First-principles data

Q: What does vdW-DF-C09 give for LiZrRhGe (F-43m)?
A: The computed band-gap energy is 1.56 eV.

Task: estimate the PET-OMat-S (machine-learned potential) result for rhombohedral AgPO3 (R-3, no. 148).
Answer: lowest optical phonon frequency at Γ (imaginary shown as negative) 83.29 1/cm

Q: What does r2SCAN meta-GGA give for orthorhombic V2NiRh (Cmcm, no. 63) (+3% uniaxial strain parallel to [100])?
A: The lattice parameter along the a axis is 6.011 Å, the lattice constant b is 6.380 Å, the unit-cell parameter c is 5.304 Å, the density is 8.604 g cm⁻³, the average distance from each atom to its closest neighbor is 2.495 Å and the shortest center-to-vertex distance in the V coordination polyhedron is 2.410 Å.

Q: What does r2SCAN meta-GGA give for orthorhombic Cu3Ni3Cd2 (Pmmm, no. 47)?
A: The Debye characteristic temperature from elastic data is 348.6 K.

Q: What does HSE06 hybrid DFT give for alpha-CdP2 (+1% (100) biaxial strain)?
A: The electron band mass is 0.50 m_0.

Task: estimate the LAK result for rhombohedral TiCuB (R-3m, no. 166) (remark: doubtful: it includes the strain energy of another functional's geometry).
Answer: E_f -0.42 eV/atom

Q: What does DFT-LDA give for TlInF6 (R-3)?
A: The E_f is -2.46 eV/atom.

Q: What does MACE-MPA-0 (machine-learned potential) give for tetragonal RuIr8 (I4/mmm, no. 139) (-1.5% uniaxial strain parallel to [100])?
A: The volume is 14.2 Å³ per atom.

Q: What does PET-OMat-S (machine-learned potential) give for Ti3ZrBi2P2 (P3m1) (on the lattice of Hf3ZrBi2P2)?
A: The modulus of rigidity (Hill average) is 41.92 GPa, the VRH-averaged elastic modulus E is 103.2 GPa, the second-order elastic constant C11 is 113.7 GPa, the second-order elastic constant C12 is 46.00 GPa, the second-order elastic constant C13 is 35.07 GPa and the second-order elastic constant C33 is 115.0 GPa.

Task: estimate the HSE06 hybrid DFT result for orthorhombic Nb3B4 (Immm, no. 71) (+2% (100) biaxial strain).
Answer: strain-induced change in total energy 16.14 meV per atom and average in-plane stress (tensile positive) 11.90 GPa

Q: What does DFT (PBEsol) give for tetragonal CaPt2ZnGa (P4/nmm, no. 129)?
A: The volume is 18.1 Å³ per atom.

Task: estimate the PET-OMat-S (machine-learned potential) result for rhombohedral Rh2Pd3 (R-3m, no. 166).
Answer: E_f 0.02 eV/atom

Q: What does MACE-MPA-0 (machine-learned potential) give for GdYIn2Al4 (P4/mmm)?
A: The modulus of rigidity (Hill average) is 44.26 GPa, the VRH-averaged elastic modulus E is 107.6 GPa, the second-order elastic constant C11 is 109.1 GPa, the second-order elastic constant C12 is 40.52 GPa, the second-order elastic constant C13 is 39.12 GPa and the second-order elastic constant C33 is 112.2 GPa.

Q: What does r2SCAN meta-GGA give for monoclinic V3W6Mo2 (C2/m, no. 12)?
A: The DOS within ~0.4 eV of EF is 0.489 states/eV per atom.

Task: estimate the DFT (PBEsol) result for hexagonal Ru2Te (P6_3/mmc, no. 194) (remark: without LO-TO splitting).
Answer: ω_max(Γ) 208 1/cm

Task: estimate the HSE06 hybrid DFT result for monoclinic AlGaNb2O8 (Cm, no. 8) (uniaxial [001] strain of +1%, laterally clamped).
Answer: computed direct band gap 5.359 eV

Q: What does DFT (PBEsol) give for tetragonal ordered Sn0.2Si0.8 (I-4m2, no. 119) (-2% (001) biaxial strain)?
A: The volume is 22.0 Å³ per atom.

Q: What does SevenNet-l3i5 (machine-learned potential) give for tetragonal ZrTiNi2Ge4 (P4mm, no. 99)?
A: The bulk modulus B is 126 GPa.

Q: What does r2SCAN meta-GGA give for cubic NbCo7 (Fm-3m, no. 225)?
A: The computed band-gap energy is 0.00 eV.

Q: What does DFT-LDA give for monoclinic Ag2HgPbS2Te2 (C2, no. 5)?
A: The DOS within ~0.2 eV of EF is 0.239 states/eV per atom.

Q: What does HSE12s give for monoclinic In2C3N6 (C2/m, no. 12)?
A: The computed direct band gap is 2.741 eV.

Task: estimate the PET-OMAD-S (machine-learned potential) result for tetragonal Nb5Pd (P4/mmm, no. 123).
Answer: volume 17.1 Å³ per atom

Q: What does DFT (PBEsol) give for cubic Ca2CoPO6 (Fm-3m, no. 225)?
A: The total magnetic moment per atom is 0.40 μ_B/atom.

Task: estimate the MACE-MPA-0 (machine-learned potential) result for MnFe9CoPt (P4mm).
Answer: volume 12.2 Å³ per atom

Task: estimate the MS2 result for cubic BaPbGe2O6 (Fm-3m, no. 225) (at the lattice parameters of SrPbGe2O6).
Answer: DOS within ~0.2 eV of EF 0.070 states/eV per atom

Q: What does r2SCAN meta-GGA give for Mg3Nb6O11 (P-3m1) (+1.5% biaxial strain in the (10-10) plane)?
A: The computed band-gap energy is 0.40 eV.

Q: What does WC give for hexagonal PtCu6Pb (P-6m2, no. 187) (remark: doubtful: it includes the strain energy of another functional's geometry)?
A: The E_f is 0.09 eV/atom.

Q: What does r2SCAN meta-GGA give for monoclinic Pt2Sn3 (P2_1/m, no. 11)?
A: The shortest distance between platinum and a neighbouring atom is 2.660 Å.

Q: What does PBEsol+DMFT give for Ta2W3Ni (C2) (at 8 GPa)?
A: The largest persistent d-electron local moment in the paramagnet is 0.081 Bohr magnetons, the max. instantaneous d moment is 1.061 Bohr magnetons and the mass enhancement factor is 1.076.

Task: estimate the DFT (PBEsol) result for orthorhombic Co5Ge3 (Cmmm, no. 65).
Answer: lattice parameter along the a axis 6.465 Å, lattice constant b 7.506 Å, unit-cell parameter c 3.690 Å, density 9.508 g cm⁻³ and average distance from each atom to its closest neighbor 2.387 Å

Task: estimate the DFT (PBEsol) result for monoclinic K4NiPdS4 (C2/m, no. 12) (-2.4% (001) biaxial strain).
Answer: strain-induced change in total energy 5.355 meV per atom and average in-plane stress (tensile positive) -1.538 GPa

Q: What does MVS give for Rh2VAl (Fm-3m)?
A: The DOS within ~0.2 eV of EF is 1.203 states/eV per atom, the Fermi velocity averaged over the Fermi surface is 1.810 10⁵ m/s, the spin polarisation near the Fermi level is 82.04 % and the largest on-site spin moment is 1.397 Bohr magnetons.